First-principles data

Compound; Space group; Theory; Mean Co 2p3/2 BE (with core hole) [eV]; Span of 2p3/2 XPS binding energies over all cobalt sites [eV]
Mn2Co4GaGe; R-3m; r²SCAN, with a core hole; 777.96; 0.03